CaAuLi (Imm2), at 6 GPa; PET-OMat-S (machine-learned potential); lowest optical phonon at the zone centre (negative if imaginary): 60.25 cm⁻¹
ordered BeCd0.5Zn0.5Te2 (I-4, no. 82); PET-OMAD-S (machine-learned potential); lowest optical phonon at the zone centre (negative if imaginary): 56.34 cm⁻¹; mean lattice thermal conductivity at 300 K: 9.322 W/(m K); lattice thermal conductivity across the c axis at 300 K: 9.936 W/(m K); lattice thermal conductivity along the c axis at 300 K: 8.094 W/(m K); mean lattice thermal conductivity at 300 K with a single isotope of each element: 9.680 W/(m K)
Bi4Cu2Mg2Ba3 (P-3m1, no. 164); WC; lowest optical phonon at the zone centre (negative if imaginary): 34.79 cm⁻¹
cubic BaF2 (Fm-3m, no. 225), (001) biaxial strain, ε = -3%; DFT-PBEsol; lowest optical phonon at the zone centre (negative if imaginary): 195.4 cm⁻¹; mean lattice thermal conductivity at 300 K: 9.750 W/(m K); lattice thermal conductivity across the c axis at 300 K: 9.503 W/(m K); lattice thermal conductivity along the c axis at 300 K: 10.24 W/(m K); mean lattice thermal conductivity at 300 K with a single isotope of each element: 9.783 W/(m K); vs expt.: unstrained BaF2 (Fm-3m): thermal conductivity 11.7 W/(m K), thermal conductivity 0.109 W/(cm K) (single crystal, 305 K); unstrained BaF2 (cubic, Fm-3m): thermal conductivity 11.7 W/(m K) (286 K)
RhPt (R-3m, no. 166); DFT (LDA); lowest optical phonon at the zone centre (negative if imaginary): 127.7 cm⁻¹
ordered Cs0.5K0.5InO (Cm, no. 8); PET-OMat-S (machine-learned potential); lowest optical phonon at the zone centre (negative if imaginary): 48.87 cm⁻¹
ScAsS2 (P1, no. 1); DFT-PBEsol; lowest optical phonon at the zone centre (negative if imaginary): 64.53 cm⁻¹
Cu3Ag2Pt (P2/m, no. 10), at the lattice parameters of NiAg2Cu3; DFT-r2SCAN; lowest optical phonon at the zone centre (negative if imaginary): 69.29 cm⁻¹